DFT results

compound & space group & method & magnetization M [Bohr magnetons per atom] \\
\hline
NaRhF5 & #15 & r²SCAN & 0.00 \\